Computed values

bixbyite In$_2$O$_3$, substitutional nitrogen on the oxygen site, charge +2, spin 1/2, about C1 symmetry, nucleus: In with 5 O at 2.09 to 2.19 Å, 3.45 Å from the atom with the most spin | DD-PBE0 on HSE06 geometries | NQCC of ¹¹⁵In: 290 MHz | atomic spin population (Voronoi partitioning): 0.000 electrons